Relaxed structures from a DFT study of Ru at the Σ5 (310)[001] symmetric tilt grain boundary in fcc Ir

They can include metastable forms and reference structures, such as a clean host or a free molecule. Learned potentials proposed many of the starting structures, and made any amorphous part.

A bicrystal and its third vector (Ir175Ru), relaxed in r2SCAN:
176
Lattice="7.69 6.0794 -0.0002 -7.69 6.0794 -0.0001 -0.0002 -0.0008 27.5513" pbc="T T T"
Ir -0.963 2.524 0.592
Ir 2.882 2.524 0.591
Ir -0.963 8.605 0.591
Ir 2.882 8.604 0.591
Ir -6.73 6.669 1.087
Ir -2.885 6.67 1.088
Ir 0.959 6.67 1.088
Ir 4.804 6.669 1.087
Ir -4.807 4.864 1.81
Ir -0.963 4.865 1.811
Ir 2.881 4.864 1.81
Ir -0.963 10.944 1.81
Ir -2.886 3.015 2.315
Ir 0.96 3.015 2.315
Ir -2.886 9.095 2.315
Ir 0.959 9.095 2.315
Ir -0.963 1.22 2.917
Ir -4.808 7.3 2.915
Ir -0.963 7.299 2.915
Ir 2.882 7.3 2.915
Ir -6.731 5.446 3.539
Ir -2.886 5.445 3.539
Ir 0.96 5.445 3.539
Ir 4.805 5.446 3.539
Ir -0.963 3.635 4.187
Ir 2.883 3.636 4.185
Ir -0.963 9.714 4.187
Ir 2.881 9.715 4.185
Ir 0.961 1.822 4.756
Ir -2.885 7.902 4.755
Ir 0.96 7.902 4.755
Ir 4.803 7.902 4.756
Ir -4.809 6.069 5.359
Ir -0.963 6.071 5.359
Ir 2.883 6.069 5.359
Ir 6.727 6.073 5.353
Ir -2.886 4.257 5.975
Ir 0.96 4.257 5.975
Ir 4.806 4.257 5.978
Ir 0.958 10.336 5.977
Ir -0.963 2.412 6.605
Ir 2.879 2.412 6.6
Ir -0.963 8.494 6.605
Ir 2.885 8.492 6.6
Ir -6.731 6.697 7.174
Ir -2.885 6.7 7.174
Ir 0.959 6.7 7.174
Ir 4.806 6.697 7.175
Ir -4.81 4.856 7.803
Ir -0.963 4.852 7.8
Ir 2.884 4.856 7.803
Ir -0.963 10.926 7.811
Ir -2.886 3.042 8.419
Ir 0.961 3.042 8.418
Ir -2.879 9.124 8.421
Ir 0.954 9.124 8.421
Ir -0.963 1.208 9.024
Ir -4.804 7.293 9.022
Ir -0.963 7.299 9.024
Ir 2.878 7.293 9.022
Ir -6.74 5.468 9.591
Ir -2.886 5.479 9.59
Ir 0.96 5.479 9.589
Ir 4.814 5.468 9.591
Ir -0.963 3.666 10.238
Ir 2.885 3.667 10.237
Ir 2.88 9.746 10.237
Ru -0.963 9.749 10.252
Ir 0.959 1.812 10.861
Ir -2.877 7.901 10.855
Ir 0.952 7.901 10.855
Ir 4.806 7.891 10.861
Ir -4.812 6.097 11.461
Ir -0.963 6.101 11.458
Ir 2.887 6.097 11.461
Ir 6.727 6.088 11.456
Ir -2.887 4.25 11.963
Ir 0.961 4.25 11.963
Ir 4.812 4.247 11.96
Ir 0.952 10.326 11.96
Ir 2.883 2.442 12.684
Ir -0.963 2.455 12.691
Ir -0.963 8.53 12.676
Ir 2.882 8.521 12.684
Ir -6.732 6.589 13.182
Ir -2.886 6.591 13.181
Ir 0.961 6.591 13.181
Ir 4.807 6.589 13.182
Ir -2.886 3.549 14.366
Ir 0.96 3.549 14.365
Ir -2.885 9.628 14.365
Ir 0.959 9.628 14.365
Ir -4.809 5.482 14.86
Ir -0.963 5.484 14.861
Ir 2.882 5.482 14.86
Ir 6.727 5.484 14.864
Ir 0.959 1.209 15.584
Ir -2.885 7.288 15.583
Ir 0.959 7.288 15.583
Ir 4.805 7.289 15.584
Ir -0.963 3.058 16.088
Ir 2.882 3.058 16.088
Ir -0.963 9.138 16.088
Ir 2.882 9.138 16.088
Ir -2.886 4.853 16.688
Ir 0.96 4.853 16.688
Ir 4.804 4.853 16.689
Ir 0.96 10.933 16.689
Ir -4.808 6.707 17.312
Ir -0.963 6.707 17.312
Ir 2.882 6.707 17.312
Ir 6.727 6.707 17.313
Ir -2.886 2.438 17.961
Ir 0.959 2.438 17.96
Ir -2.886 8.517 17.96
Ir 0.959 8.517 17.96
Ir -4.808 4.251 18.528
Ir -0.963 4.251 18.528
Ir 2.882 4.251 18.528
Ir -0.963 10.33 18.528
Ir -6.731 6.083 19.132
Ir -2.886 6.082 19.132
Ir 0.959 6.082 19.132
Ir 4.804 6.082 19.132
Ir -0.963 1.816 19.749
Ir -4.808 7.895 19.748
Ir -0.963 7.895 19.748
Ir 2.882 7.895 19.749
Ir -2.886 3.659 20.378
Ir 0.959 3.659 20.378
Ir -2.886 9.739 20.378
Ir 0.959 9.739 20.378
Ir -4.808 5.453 20.946
Ir -0.963 5.453 20.946
Ir 2.882 5.453 20.946
Ir 6.727 5.453 20.947
Ir 0.959 1.217 21.576
Ir -2.886 7.297 21.576
Ir 0.959 7.297 21.576
Ir 4.804 7.297 21.576
Ir -0.963 3.03 22.193
Ir 2.882 3.03 22.192
Ir -0.963 9.109 22.192
Ir 2.882 9.109 22.192
Ir -2.886 4.862 22.797
Ir 0.959 4.862 22.797
Ir 4.804 4.861 22.797
Ir 0.959 10.941 22.797
Ir -4.808 6.674 23.364
Ir -0.963 6.674 23.364
Ir 2.882 6.674 23.364
Ir 6.727 6.674 23.364
Ir -2.886 2.405 24.012
Ir 0.959 2.405 24.012
Ir -2.886 8.485 24.012
Ir 0.959 8.485 24.012
Ir -4.808 4.259 24.636
Ir -0.963 4.259 24.636
Ir 2.881 4.259 24.636
Ir -0.963 10.338 24.636
Ir -6.731 6.054 25.236
Ir -2.886 6.054 25.237
Ir 0.959 6.054 25.236
Ir 4.804 6.054 25.236
Ir -0.963 1.824 25.741
Ir -4.808 7.903 25.74
Ir -0.963 7.903 25.741
Ir 2.882 7.903 25.74
Ir -2.886 3.629 26.464
Ir 0.959 3.629 26.463
Ir -2.886 9.709 26.462
Ir 0.959 9.709 26.462
Ir -4.809 5.563 26.96
Ir -0.963 5.563 26.96
Ir 2.882 5.563 26.959
Ir 6.727 5.563 26.96

A bicrystal and its third vector (Ir43Ru), relaxed in r2SCAN:
44
Lattice="3.845 0 0 0 6.0794 -0.0009 0 -0.004 27.5378" pbc="T T T"
Ir 2.883 2.533 0.594
Ir 0.961 0.598 1.087
Ir 2.883 4.873 1.812
Ir 0.96 3.025 2.318
Ir 2.883 1.229 2.916
Ir 0.96 5.454 3.541
Ir 2.883 3.645 4.187
Ir 0.961 1.831 4.763
Ir 2.883 0 5.356
Ir 0.96 4.263 5.98
Ir 2.883 2.416 6.599
Ir 0.96 0.622 7.181
Ir 2.883 4.849 7.814
Ir 0.961 3.049 8.426
Ir 2.883 1.225 9.022
Ir 0.96 5.466 9.591
Ru 2.883 3.671 10.249
Ir 0.961 1.831 10.849
Ir 2.883 0.014 11.449
Ir 0.96 4.251 11.95
Ir 2.883 2.459 12.669
Ir 0.961 0.517 13.169
Ir 0.961 3.54 14.356
Ir 2.883 5.474 14.847
Ir 0.961 1.2 15.572
Ir 2.883 3.049 16.077
Ir 0.961 4.843 16.674
Ir 2.883 0.619 17.301
Ir 0.961 2.428 17.949
Ir 2.883 4.242 18.518
Ir 0.961 6.074 19.119
Ir 2.883 1.808 19.737
Ir 0.961 3.651 20.366
Ir 2.883 5.446 20.936
Ir 0.961 1.21 21.565
Ir 2.883 3.024 22.182
Ir 0.961 4.855 22.784
Ir 2.883 0.59 23.354
Ir 0.961 2.399 24.001
Ir 2.883 4.255 24.626
Ir 0.961 6.049 25.225
Ir 2.883 1.819 25.731
Ir 0.96 3.624 26.451
Ir 2.883 5.558 26.948
